Compound & Case & Functional & Remark & Adsorbate binding energy E$_b$ (more negative = stronger binding) [eV] \\
\hline
AlMe2Cl adsorbed on β-Si3N4(0001) with 6.0 Si-H and 6.0 NH per nm² & non-dissociative adsorption, θ = 0.67 nm⁻² & HSE06-D3//r2SCAN+rVV10 & not checked against measurements; counts from the monomer, though the vapour can be largely dimers & -1.28 \\
AlEt3 adsorbed on bare α-quartz SiO2(0001), closed by siloxane bridges & coverage 0.70 per nm², intact & rev-vdW-DF2//r2SCAN+rVV10 & not checked against measurements; counts from the monomer, though the vapour can be largely dimers & -0.58 \\